Computed values

ZrNI on SbI3 | HSE06 with r2SCAN's spin-orbit shift | calculated band gap of SbI3: 2.42 eV | calculated band gap of ZrNI: 1.17 eV
chalcopyrite As2GeZn | r²SCAN | volumetric mass density: 5.30 g cm⁻³ | energy relative to competing phases: -61 meV/atom | E_coh: 3.00 eV/atom; vs expt.: density = 5.32 g/cm³ (chalcopyrite)
CaCl2(010)/hexagonal MoTe2(0001) stack, lattice match 2 | r2SCAN+rVV10 | work of separation per unit area: 0.159 J m-2 | minimum atom–atom distance between film and substrate: 3.52 Å | dipole potential step across the interface: 0.471 eV
Ag(100)/Ba2SnO4(001) stack | r2SCAN+rVV10 | minimum atom–atom distance between film and substrate: 2.55 Å | dipole potential step across the interface: 2.16 eV